r²SCAN+rVV10 run on freestanding HfO₂ membrane with (110) faces and 6 cation layers, derived from the tetragonal P42/nmc polymorph, Miller indices refer to a 3.6 × 3.6 × 5.2 Å cell, 2 O per 26 Å² cell on each surface replaced by 2 F each (remark: not checked against measurements; it may have no barrier to the lower form; only metastable; the k-mesh can miss a band edge) finished: ionisation energy (mean of both faces) = 7.99 eV, electron affinity (mean of both faces) = 2.91 eV, computed band gap (counting any surface states) = 5.08 eV
r²SCAN+rVV10 run on freestanding (100)-oriented ZrO₂ thin film 6 cation layers thick, cut from the ferroelectric orthorhombic Pca2_1 phase, P ∥ c, 1 × (O → 2 F) per face, 26 Å² cell (remark: the same calculation in HSE06 missed its lab check; the k-mesh can miss a band edge) finished: ionisation energy (from the bulk band edge, mean of both faces) = 8.18 eV
one-shot HSE06 on r²SCAN+rVV10 orbitals and geometries run on a free-standing (101) film of 4 cation layers cut from anatase (I41/amd) TiO2, 2×1 cell, with 2 × (O replaced by NH) on each face per 39 Å² cell (remark: not checked against measurements; sensitive to the arrangement of H; the k-mesh can miss a band edge) finished: ionisation energy (mean of both faces) = 6.75 eV
r²SCAN+rVV10 run on a free-standing (-111) film of 5 cation layers cut from monoclinic (P21/c) Hf0.5Zr0.5O2, Hf and Zr in alternate planes, with 3 NH3 taken up on each face per 44 Å² cell (remark: not checked against measurements; sensitive to the arrangement of H; the k-mesh can miss a band edge) finished: ionisation energy (face with the higher vacuum level) = 4.47 eV, ionisation energy (face with the lower vacuum level) = 4.45 eV, electron affinity (face with the higher vacuum level) = 0.74 eV, electron affinity (face with the lower vacuum level) = 0.72 eV, computed band gap (counting any surface states) = 3.73 eV